According to optB86b-vdW, the SnSe2/In2S3 heterobilayer with polar α-In2Se3-type In2S3 (1×1 SnSe2 overlayer on the sixfold side of a 1×1 polar layer strained to match it, polarization directed away from the overlayer) (remark: not checked against measurements; sensitive to the choice of valence shells) has an interlayer binding energy of 20.55 meV/Å² and an interlayer spacing between the facing atomic planes of 2.910 Å. At the DFT-LDA level, a bilayer of GaSe-type GaInTe2 (Te-Ga-In-Te from the bottom) sliding from AbbA BccB to AbbA CaaC stacking (site order: bottom to top, uppercase = anion) (remark: not checked against measurements; the LDA lacks long-range dispersion) shows an interlayer binding energy (in AbbA BccB stacking) of 10.80 meV/Å². At the optB86b-vdW level, a heterobilayer with SnS2 on top of polar CuInP2Se6 ((√3×√3)R30° on (1×1), polar layer strained to fit, with SnS2 on its Cu-free face and its dipole pointing away from that face) (remark: not checked against measurements; sensitive to the choice of valence shells) shows an interlayer binding energy of 20.96 meV/Å² and an interlayer spacing between the facing atomic planes of 3.040 Å. At the DFT-LDA level, an antiparallel vdW heterojunction of 1L CdCl2 on 1L SnSe2 during interlayer slip from AbC-AcB to AbC-BaC (stacking listed bottom to top, anions in uppercase, layers strained to a common in-plane lattice constant) (remark: not checked against measurements; the LDA lacks long-range dispersion) shows an interlayer binding energy (in AbC AcB stacking) of 8.10 meV/Å². At the rev-vdW-DF2 level, a 4-layer InSe slab in the AbbA/BccB/CbbC/BccB stacking order (site order: bottom to top, uppercase = anion) (remark: not checked against measurements; sensitive to the choice of valence shells) shows an interlayer binding energy (per interface) of 15.63 meV/Å². At the DFT-LDA level, the PtSSe-on-PtSe2 bilayer, with the PtSSe layer ordered Se-Pt-S upward, going from AbC AbC to AbC BcA stacking by sliding (stacking listed bottom to top, anions in uppercase, layers strained to a common in-plane lattice constant) (remark: not checked against measurements; the LDA lacks long-range dispersion) shows an interlayer binding energy (in AbC AbC stacking) of 18.04 meV/Å². At the rev-vdW-DF2 level, a GaSe-type AlS monolayer on a polar α-In2Se3 monolayer (2×2 on √3×√3 cells, rotated by 30°, the polar layer strained to fit, the polar layer's dipole towards GaSe-type AlS, which lies on its fourfold side) (remark: not checked against measurements; sensitive to the choice of valence shells) shows an interlayer binding energy of 12.81 meV/Å² and an interlayer spacing between the facing atomic planes of 3.400 Å. At the optB86b-vdW level, an antiparallel bilayer of Sb2Te3 sliding from AbCaB CbAcB to AbCaB AcBaC stacking (site order: bottom to top, uppercase = anion) (remark: not checked against measurements; sensitive to the choice of valence shells) shows an interlayer binding energy of 24.62 meV/Å², a sliding barrier of 35.82 meV per unit cell, a sliding barrier per area of 2.272 meV/Å² and a peak interlayer shear stress of 468 MPa. At the optB86b-vdW level, a van der Waals stack of 4 MoS2 layers ordered AbA, BcB, CaC, AbA from the bottom up (site order: bottom to top, uppercase = anion) (remark: not checked against measurements; this method probably binds layers somewhat too strongly) shows an interlayer binding energy (per interface) of 25.22 meV/Å². According to rev-vdW-DF2, a monolayer of SnS2 sliding over an identically oriented HfS2 monolayer from the AbC AbC to the AbC BcA arrangement (stacking listed bottom to top, anions in uppercase, layers strained to a common in-plane lattice constant) (remark: not checked against measurements; this method probably binds layers somewhat too strongly) has an interlayer binding energy (in AbC AbC stacking) of 17.98 meV/Å², a sliding barrier (out of AbC AbC stacking) of 23.04 meV per unit cell, a sliding barrier per area (out of AbC AbC stacking) of 2.003 meV/Å² and a sliding barrier (out of AbC BcA stacking) of 6.89 meV per unit cell. According to optB86b-vdW, an antiparallel bilayer of H-WTe2 on GaS sliding from AbbA BaB to AbbA CbC stacking (stacking listed bottom to top, anions in uppercase, layers strained to a common in-plane lattice constant) (remark: not checked against measurements; sensitive to the choice of valence shells) has an interlayer binding energy (in AbbA BaB stacking) of 21.63 meV/Å², a sliding barrier (out of AbbA BaB stacking) of 21.85 meV per unit cell, a sliding barrier per area (out of AbbA BaB stacking) of 1.992 meV/Å², a sliding barrier (out of AbbA CbC stacking) of 7.47 meV per unit cell and a peak interlayer shear stress (out of AbbA BaB stacking) of 417 MPa. According to rev-vdW-DF2, a heterobilayer with PtSe2 on top of polar CuGaP2Se6 ((√3×√3)R30° on (1×1), polar layer strained to fit, with PtSe2 on its Cu-free face and its dipole pointing away from that face) (remark: not checked against measurements; sensitive to the choice of valence shells) has an interlayer binding energy of 19.40 meV/Å² and an interlayer spacing between the facing atomic planes of 2.950 Å. At the r²SCAN+rVV10 level, the PtSSe/PtS2 heterobilayer (PtSSe on top, ordered Se-Pt-S from the bottom) under interlayer sliding from AbC AcB to AbC BaC stacking (stacking listed bottom to top, anions in uppercase, layers strained to a common in-plane lattice constant) (remark: not checked against measurements) shows an interlayer binding energy (in AbC AcB stacking) of 19.97 meV/Å², a sliding barrier (out of AbC AcB stacking) of 26.84 meV per unit cell, a sliding barrier per area (out of AbC AcB stacking) of 2.439 meV/Å², a sliding barrier (out of AbC BaC stacking) of 16.49 meV per unit cell and a peak interlayer shear stress (out of AbC AcB stacking) of 570 MPa. According to optB86b-vdW, a 4-layer stack of BN in Ab Ca Ac Ca stacking (site order: bottom to top, uppercase = anion) (remark: not checked against measurements; this method probably binds layers somewhat too strongly) has an interlayer binding energy (per interface) of 25.24 meV/Å². According to rev-vdW-DF2, an antiparallel bilayer of Bi2Se3 sliding from AbCaB CbAcB to AbCaB AcBaC stacking (site order: bottom to top, uppercase = anion) (remark: not checked against measurements; sensitive to the choice of valence shells) has an interlayer binding energy of 19.14 meV/Å², a sliding barrier of 29.07 meV per unit cell, a sliding barrier per area of 1.958 meV/Å² and a peak interlayer shear stress of 419 MPa. At the optB86b-vdW level, a bilayer of WSiGeN4 (N-Si-N-W-N-Ge-N from the bottom) on MoSi2N4 sliding from AbBcBbA BcCaCcB to AbBcBbA CaAbAaC stacking (sites lettered from the bottom, anions in capitals, strained to a common lattice) (remark: not checked against measurements; this method probably binds layers somewhat too strongly) shows an interlayer binding energy (in AbBcBbA CaAbAaC stacking) of 27.06 meV/Å², a sliding barrier (out of AbBcBbA CaAbAaC stacking) of 12.54 meV per unit cell, a sliding barrier per area (out of AbBcBbA CaAbAaC stacking) of 1.688 meV/Å² and a sliding barrier (out of AbBcBbA BcCaCcB stacking) of 12.51 meV per unit cell. At the optB86b-vdW level, a 5-layer stack of WSe2 in AbA BcB AbA BaB AbA stacking (sites lettered from the bottom, anions in capitals) (remark: not checked against measurements; sensitive to the choice of valence shells) shows an interlayer binding energy (per interface) of 25.13 meV/Å². According to optB86b-vdW, a 5-layer stack of H-MoTe2 in AbA CaC BcB CaC AbA stacking (sites lettered from the bottom, anions in capitals) (remark: not checked against measurements; sensitive to the choice of valence shells) has an interlayer binding energy (per interface) of 24.93 meV/Å². According to rev-vdW-DF2, bilayer In2S3 in the α-In2Se3 structure, fourfold sides pointing away from the interface, on the sliding path from AbBcA BaCcB to AbBcA CbAaC stacking (under +4% biaxial strain, stacking listed bottom to top, anions in uppercase) (remark: not checked against measurements; this method probably binds layers somewhat too strongly) has an interlayer binding energy of 17.27 meV/Å². According to optB86b-vdW, a 6-layer stack of MoSe2 in AbA BcB AbA BcB AbA BcB stacking (sites lettered from the bottom, anions in capitals) (remark: not checked against measurements; sensitive to the choice of valence shells) has an interlayer binding energy (per interface) of 24.97 meV/Å². At the rev-vdW-DF2 level, a bilayer of BiTeI (Te-Bi-I from the bottom) on BiTeI (I-Bi-Te from the bottom) sliding from AcB CbA to AcB AcB stacking (site order: bottom to top, uppercase = anion) (remark: not checked against measurements; sensitive to the choice of valence shells) shows an interlayer binding energy (in AcB AcB stacking) of 18.09 meV/Å², a sliding barrier (out of AcB AcB stacking) of 46.34 meV per unit cell, a sliding barrier per area (out of AcB AcB stacking) of 2.823 meV/Å², a sliding barrier (out of AcB CbA stacking) of 13.78 meV per unit cell and a peak interlayer shear stress (out of AcB AcB stacking) of 537 MPa. At the DFT-LDA level, a parallel bilayer of CdBr2 sliding from AbC AbC to AbC BcA stacking (sites lettered from the bottom, anions in capitals) (remark: not checked against measurements; the LDA lacks long-range dispersion) shows an interlayer binding energy (in AbC AbC stacking) of 7.56 meV/Å². At the optB86b-vdW level, monolayer WS2 on a polar monolayer of α-In2Se3-type Ga2S3 (2×2 on √3×√3 cells, rotated by 30°, the polar layer strained to fit, the polar layer's dipole away from WS2, which lies on its sixfold side) (remark: not checked against measurements; this method probably binds layers somewhat too strongly) shows an interlayer binding energy of 18.95 meV/Å². According to optB86b-vdW, 5-layer WS2 with AbA BaB AcA CbC BcB stacking (site order: bottom to top, uppercase = anion) (remark: not checked against measurements; this method probably binds layers somewhat too strongly) has an interlayer binding energy (per interface) of 25.26 meV/Å².